Calculated properties

LDA predicts that indium incorporated on the gallium sublattice (In_Ga) in Nb₃Ga₃N₈ [P6̄, no. 174] (1 in 6) has a unit-cell parameter a of 8.434 angstrom, a lattice parameter c of 3.290 angstrom, an average distance from the impurity site to the 4 nearest atoms of 2.096 angstrom and a volumetric strain based on volume per atom of 2.159 %.
PBEsol gives arsenic incorporated on the sulfur sublattice (As_S) in cooperite (PtS) (under -0.75% of biaxial strain in the (001) plane, 2.78% As) a unit-cell parameter a of 3.449 angstrom, a lattice parameter c of 6.131 angstrom, an average distance from the impurity site to the 4 nearest atoms of 2.365 angstrom and a volumetric strain based on volume per atom of 0.397 %.
PBE predicts that nitrogen incorporated on the oxygen sublattice (N_O) (site 3 of 4) in W₂ZnMgO₈ [P2, no. 3] (1 in 16) has a unit-cell parameter a of 4.741 angstrom, a unit cell dimension b of 5.801 angstrom, a lattice parameter c of 5.006 angstrom, an average distance from the dopant atom to the nearest neighboring atom of 1.868 angstrom and a volumetric strain based on volume per atom of 0.894 %.
PBE gives F substituting for O (2-fold site) in BaPbZr2O6 [Pmm2] (16.7% F) a unit-cell parameter a of 4.169 angstrom, a unit cell dimension b of 8.595 angstrom, a lattice parameter c of 4.285 angstrom, an average distance from the impurity site to the 2 nearest atoms of 2.264 angstrom and a volumetric strain based on volume per atom of 1.765 %.